Fm-3m VH2(110) on I-42d ZnGeAs2(101); r²SCAN+rVV10 with HSE06 band edges (remark: this method failed a lab check: a barrier's change between two metals on one substrate); electron injection barrier: 0.844 eV; hole injection barrier: 0.178 eV
R-3m Y2C(0001) on P63/mmc InSe(0001); r²SCAN+rVV10 (remark: this method failed a lab check: work of separation); ideal work of separation (W_sep): 1.94 J/m²
Mg3Be on amorphous Al2O3; r²SCAN with HSE06 band edges (remark: a learned potential made the glass; doubtful); hole injection barrier: 4.91 eV
cubic Mo3Ge (100) deposited on cubic PbS (100); r²SCAN+rVV10; shortest distance across the interface: 2.39 Å; interface dipole (ID): 0.0574 eV